Simulation summary

With strained cells' stresses (r2SCAN+rVV10), we obtain for Ag2ZnGeTe4 in I-4 (temperature: 900, bands: hse06, carriers: holes, doping: 19) a longitudinal modulus, as AMSET was given it of 71 GPa.

With strained cells' stresses (r2SCAN+rVV10), we obtain for Ir2Si3S3 in R-3, #148 (temperature: 900, bands: hse06, carriers: holes, doping: 19) a longitudinal modulus, as AMSET was given it of 278 GPa.

With strained cells' stresses (r2SCAN), we obtain for Cu2CdSiTeSe3 in Cm, #8 a longitudinal modulus, as AMSET was given it of 97 GPa.

Calculations on InSbSi2Te6 in R3 (temperature: 600, bands: hse06, carriers: electrons, doping: 19) with strained cells' stresses (r2SCAN+rVV10) yield a longitudinal modulus, as AMSET was given it of 45 GPa.